Simulation summary

formula & symmetry & system & theory & remark & result \\
\hline
O12 Re1 Sc6 & R-3, No. 148 & - & r2SCAN & - & maximum spin magnetic moment on a single atom 0.536 Bohr magnetons \\
Br1 H1 Hf1 Se1 & - & point defect V_Hf× in a sheet, 36 atoms per supercell & HISS & doubtful & electron affinity χ 5.67 eV \\
Al1 Ga1 Lu2 Se2 Te6 Zn2 & P1, No. 1 & - & GAM & - & conduction-band effective mass 0.20 mₑ \\
Ag8 Mg1 Sn2 & C2/m, No. 12 & (110) face, 7.9 Å thick layer & vdW-DF2 & - & work function Φ 4.22 eV \\
As3 Sc10 Se3 & P31m, No. 157 & point defect V_Sc× (15-fold site), 48-atom cell, μi = μi(pure element) & PET-OMat-S (machine-learned potential) & - & E_f 1.55 eV \\
As1 Co1 Ni1 & Pnma, No. 62 & (010) face, 3.5 Å thick layer & PBEsol & - & E_surf 1.71 J/m2 \\
H2 Sr2 Te1 & I4/mmm, No. 139 & - & PET-OMAD-S+D3(BJ) (machine-learned potential) & without LO-TO splitting & highest Γ-point phonon frequency 935 cm⁻¹ \\
Zr2TiVC4 & R3m & - & r2SCAN+rVV10 & - & D(E) averaged from about 0.4 eV below to about 0.4 eV above EF 0.268 states/eV per atom \\